Calculated properties

Q: What does r2SCAN meta-GGA give for a neutral vacant plutonium site (Va_{Pu}) in PuNi₂Si₂ (plutonium nickel silicide) [I4/mmm] (40 atoms per supercell)?
A: The mean density of states in a window of roughly ±0.4 eV centred on EF is 0.953 states/eV per atom, the degree of spin polarisation around EF is 0.44 %, the total spin moment per cell is 4.499 Bohr magnetons and the largest local magnetic moment (spin contribution) is 4.981 Bohr magnetons.

Q: What does DFT (PBEsol) give for a germanium atom occupying a carbon lattice site (Ge_{C}) in B₆C [R-3m] (1 of 8 replaced)?
A: The mean density of states in a window of roughly ±0.4 eV centred on EF is 0.126 states/eV per atom.

Q: What does HSE06 hybrid DFT give for Ba₅Ca intermetallic [Amm2]?
A: The mean density of states in a window of roughly ±0.4 eV centred on EF is 1.367 states/eV per atom.

Task: estimate the HSE06 hybrid DFT result for a neutral vacant zirconium site (Va_{Zr}) (next to 4 Ag and 8 Zr) in HfZr₄Ag intermetallic [P4/mmm] (24-atom host supercell, chemical potentials taken from the elemental phases) (remark: doubtful: it includes the strain energy of another functional's geometry).
Answer: energy of formation 2.4 eV

Task: estimate the optB88-vdW result for Ba₄Mg₅Y intermetallic [P4/mmm].
Answer: mean density of states in a window of roughly ±0.2 eV centred on EF 0.797 states/eV per atom

Task: estimate the r²SCAN+rVV10 result for a selenium atom occupying a bromine lattice site (Se_{Br}) (4-fold site) in Na₂FeBr₄ (sodium iron bromide) [Cmmm] (1 of 16 replaced).
Answer: total spin moment per cell 17 Bohr magnetons and largest local magnetic moment (spin contribution) 3.721 Bohr magnetons

Q: What does DFT (PBEsol) give for a neutral Te-on-As antisite in Sc3As2Te [I4/mmm] (30-atom cell)?
A: The mean density of states in a window of roughly ±0.4 eV centred on EF is 0.378 states/eV per atom.

Q: What does HSE06 hybrid DFT give for a hafnium atom occupying a titanium lattice site (Hf_{Ti}) in TiClI₂ [Ama2] (1 of 8 replaced) (remark: doubtful: the cells may be in different spin or electronic states, so their differences needn't come from the stated change)?
A: The total spin moment per cell is 2 Bohr magnetons and the largest local magnetic moment (spin contribution) is 1.113 Bohr magnetons.

Q: What does r²SCAN+rVV10 give for a chlorine atom occupying a sulfur lattice site (Cl_{S}) (site 1 of 4) in SnMoS₂Se₂ [P1] (1 of 12 replaced)?
A: The substitution energy E_sub is -1.2 eV.

Task: estimate the DFT (PBEsol) result for a neutral Sc vacancy in ScTi2Ru3 [P4/mmm] (54-atom cell) (remark: doubtful).
Answer: mean density of states in a window of roughly ±0.4 eV centred on EF 0.469 states/eV per atom

Task: estimate the vdW-DF-C09 result for the (001) surface of ZnVO3 [P-1] (10.0 Å film).
Answer: largest local magnetic moment (spin contribution) 0.978 Bohr magnetons

Q: What does TM give for a phosphorus atom occupying a sulfur lattice site (P_{S}) (next to 3 Sn) in WSn₃S₄Se₄ [R3m] (1 of 8 replaced) (remark: doubtful: the average over energy may be far from the value at the Fermi level itself, and can even change the other way)?
A: The mean density of states in a window of roughly ±0.4 eV centred on EF is 0.433 states/eV per atom.

Q: What does DFT-LDA give for a neutral native cesium interstitial (Csᵢ) in CsScHgF₆ (cesium scandium mercury fluoride) [P312] (27-atom host supercell, chemical potentials taken from the elemental phases) (remark: doubtful: it includes the strain energy of another functional's geometry)?
A: The energy of formation is -2.3 eV.

Q: What does optB88-vdW give for Cu₃AsS₄ [P-43m]?
A: The mean density of states in a window of roughly ±0.4 eV centred on EF is 0.401 states/eV per atom.

Task: estimate the DFT (PBEsol) result for a neutral native selenium interstitial (Seᵢ) in Sn₃Ge₃Se₅Te [P3m1] (36 atoms per supercell).
Answer: largest displacement magnitude among host-lattice atoms 0.755 Å

Task: estimate the HSE06 hybrid DFT result for AlBSb₂ [I-42d].
Answer: me* 0.33 m0